Calculated properties

Formula; Symmetry; System; Method; Remark; Isotropic hyperfine parameter a for ²⁷Al [MHz]; ²⁷Al anisotropic hyperfine constant b (A∥ = a + 2b) [MHz]
wurtzite aluminium nitride; #186; Zn_Al-Va_Al, charge -1, spin 3/2, about Cs symmetry, nucleus: Al with 4 N at 1.86 to 1.89 Å, 5.02 Å from the atom with the most spin, mean of 2 alike; PBEsol on HSE06 geometries; the isotropic part lacks core polarization; -7.59; 0.32